At the r²SCAN level, LiTiGeBO6 (space group P1, triclinic) shows a formation energy per atom of -2.48 eV per atom. According to DD-r²SCANH, Li4H3F (space group P3m1, trigonal) has a theoretical band-gap energy of 7.36 eV. At the HSE06 level, Rb2KTlCl4 (space group R3m, rhombohedral) shows a theoretical lowest direct bandgap of 5.66 eV. According to r²SCAN, LuAc2AlO6 (space group Fm-3m, cubic) has a clamped-ion dielectric permittivity ε(∞) of 4.41, a frequency of the lowest-lying optic mode at the zone centre of -176 cm^-1 and a highest zone-centre phonon wavenumber with the longitudinal-optical (LO) correction of 776 cm^-1. According to r²SCAN, Mg2Pd4SnSi (space group R-3m, rhombohedral) has a density of 8.27 g/cc, a cohesive energy of the solid of 4.10 eV per atom and a Fermi-level density of states of 0.361 per eV per atom. At the a calculation of effective masses (r²SCAN on HSE06's structure, without spin-orbit coupling) level, LiCdInS2 (space group P3m1) shows a r²SCAN mean hole effective mass m_h* of 0.48 mₑ, a DOS effective mass of electrons m_de of 0.20 mₑ, an effective electron mass m_n* in the direction of lowest mass of 0.21 mₑ, a heaviest principal electron mass of 0.21 mₑ, a vertical energy gap from the conduction band edge to the next band up of 2.15 eV and a m*_DOS,h of 0.81 mₑ. At the r²SCAN+rVV10 level, Ba2GaO3F (space group I4mm, tetragonal) shows a theoretical band-gap energy of 3.02 eV. According to r²SCAN, Na2CaHfO4 (space group Cm, monoclinic) has a formation energy per atom of -2.87 eV per atom.